* clean Cu(111) surface, H2O adsorbed on a full inhibitor layer of butanoic acid (bound by nPrCOOH → C4H7O2* + ½ H2; 6.1 per nm²), 1.48 nm² surface unit cell: RPBE//r2SCAN+rVV10 (remark: r2SCAN+rVV10 missed its lab check on layers' densities and losses; includes a rearrangement of the surface) non-dissociative adsorption energy (negative if bound) 0.28 eV
* amorphous HfO2 with 6.7 OH per nm², ZrCl4 adsorbed on a full inhibitor layer of (dimethylamino)trimethylsilane (bound by SiMe3(NMe2) + H* → SiC3H9* + C2H7N; 2.5 per nm²), less one molecule per cell,, 1.19 nm² cell, gas at 10 Pa: transition-state theory on rev-vdW-DF2//r2SCAN+rVV10 (remark: not checked against measurements; one patch of a glass that a learned potential made; with estimated vibrations) log10(θ) at adsorption-desorption equilibrium for the intact molecule, 250 °C, reactions ignored 0.0
* bare Ru(0001), reaction Rh(acac)3 → C15H20O6Rh* + H* (by C-H scission; Rh(acac)3 = tris(acetylacetonato)rhodium) at a full inhibitor layer of (dimethylamino)trimethylsilane (bound by SiMe3(NMe2) → SiC5H14N* + ½ H2; 1.9 per nm²), less one molecule per cell,, 1.57 nm² cell, gas at 10 Pa: transition-state theory on rev-vdW-DF2//r2SCAN+rVV10 (remark: not checked against measurements; a higher saddle may lie on the way; an unconfirmed saddle; with estimated vibrations) Arrhenius Ea of the reaction from the adsorbed state at 250 °C 0.22 eV, log k (base 10, k in s⁻¹) for the surface reaction from the adsorbed state at 250 °C 11.0, log10(k_−1/s⁻¹) for the reverse step at 250 °C 6.6, log10 of the reactive sticking probability at 250 °C 0.0
* bare TiN(100), reaction Mo(CO)6 → Mo(CO)5* + CO* at a full inhibitor layer of acetylacetone (enol) (bound by Hacac → C5H7O2* + ½ H2; 3.4 per nm²), 1.78 nm² cell: optB88-vdW//r2SCAN+rVV10 (remark: not checked against measurements) ETS relative to the separated reactants 1.12 eV, transition-state destabilization by the inhibitor (positive if raised), inhibited minus uninhibited surface at their respective best sites 1.94 eV, ΔE, separated reactants → adsorbed products 0.90 eV
* a-SiO2 with a surface OH coverage of 4.1 per nm², reaction O-[C3H9Si]* + SiH2I2 → O-SiH2I* + [C3H9Si]I at a full inhibitor layer of (dimethylamino)trimethylsilane (bound by SiMe3(NMe2) + H* → SiC3H9* + C2H7N; 2.8 per nm²), 10 Pa gas pressure, 1.45 nm² cell: transition-state theory on HSE06-D3(BJ)//r2SCAN+rVV10 (remark: not checked against measurements; one patch of a glass that a learned potential made; the slab has a lower form; with estimated vibrations) log k (base 10, k in s⁻¹) for the surface reaction from the adsorbed state at 400 °C -5.3
* amorphous Al2O3 with 7.2 OH per nm² on which Ru(chd)(CO)3 has adsorbed as Ru(chd)(CO)2* with release of CO, reaction Ru(chd)(CO)2* + H2 → RuH(CO)2(chd·H)* (and then RuC8H10O2 leaves to the gas), 1.11 nm² surface unit cell: optB88-vdW//r2SCAN+rVV10 (remark: not checked against measurements; one patch of a glass that a learned potential made; the saddle covers only part of the step; the saddle may be that of another motion; the slab has a lower form) barrier height measured from the adsorbed state 0.78 eV, ETS relative to the separated reactants 0.65 eV
* wz-CoO(0001) with 5.7 bridging OH nm⁻², as a model of the native oxide on cobalt, reaction C3H9Si* + H2 → C3H10Si + H* at a full inhibitor layer of (dimethylamino)trimethylsilane (bound by SiMe3(NMe2) + H* → SiC3H9* + C2H7N; 2.8 per nm²), 10 Pa gas pressure, 1.40 nm² cell: transition-state theory on rev-vdW-DF2//r2SCAN+rVV10 (remark: r2SCAN+rVV10 missed its lab check on layers' densities and losses; this method nearly closes the oxide's gap; with estimated vibrations) log10 of the net rate per site in s⁻¹ at 150 °C, for this reaction in the absence of competing ones -14.6, log10 of the net rate per site in s⁻¹ at 250 °C, for this reaction in the absence of competing ones -11.3, log10 of the net rate per site in s⁻¹ at 350 °C, for this reaction in the absence of competing ones -9.0, log10 of the net rate per site in s⁻¹ at 450 °C, for this reaction in the absence of competing ones -7.3
* clean W(110) surface, reaction WF6 → WF5* + F* at a full inhibitor layer of aniline (bound by aniline → C6H6N* + ½ H2; 2.7 per nm²), 10 Pa gas pressure, 1.48 nm² cell: transition-state theory on optB88-vdW//r2SCAN+rVV10 (remark: not checked against measurements; from a constrained structure, not a true saddle; the adsorbed precursor is ionized, so this holds only at about one per cell; the inhibitors move aside, over an unknown barrier; the product can fall back, so it assumes a further step that takes 1 s; the top may be a constrained point on the way into the layer; with estimated vibrations) log10 of the net rate per site in s⁻¹ at 250 °C, for this reaction in the absence of competing ones -4.9, log10 of the net rate per site in s⁻¹ at 400 °C, for this reaction in the absence of competing ones -6.7, log10 of the net rate per site in s⁻¹ at 550 °C, for this reaction in the absence of competing ones -7.7
* clean Mo(110) surface, MoCl5 adsorbed on a full inhibitor layer of (dimethylamino)dimethyl(3,3,3-trifluoropropyl)silane (bound by SiMe2(C2H4CF3)(NMe2) → SiC7H15NF3* + ½ H2; 2.0 per nm²), less one molecule per cell,, 1.54 nm² surface unit cell: r2SCAN+rVV10 closest Cl···Mo contact, Cl of the molecule to Mo of the surface 2.45 angstrom, smallest adsorbate–substrate Mo–Mo separation 2.58 angstrom, vertical position of the precursor's Mo atom relative to the topmost non-hydrogen atom of the unperturbed layer, positive above -3.9 angstrom, total Bader charge of the adsorbed molecule -1.99 e
* clean distorted cubic-phase TaN(100), reaction MoCl5 → MoCl4* + Cl* at a full inhibitor layer of pyridine (bound by pyridine → C5H4N* + ½ H2; 5.2 per nm²), less one molecule per cell,, 10 Pa gas pressure, 1.54 nm² cell: transition-state theory on rev-vdW-DF2//r2SCAN+rVV10 (remark: not checked against measurements; each molecule is taken to wait as the bound ion; from a constrained structure, not a true saddle; its electronic state is in doubt; the adsorbed precursor is ionized, so this holds only at about one per cell; the ideal slab's distortion is peculiar to this cell; the product can fall back, so it assumes a further step that takes 1 s; the top may be a constrained point on the way into the layer; with estimated vibrations) log10 of the net rate per site in s⁻¹ at 250 °C, for this reaction in the absence of competing ones 0.0, log10 of the net rate per site in s⁻¹ at 400 °C, for this reaction in the absence of competing ones -0.7, log10 of the net rate per site in s⁻¹ at 550 °C, for this reaction in the absence of competing ones -2.8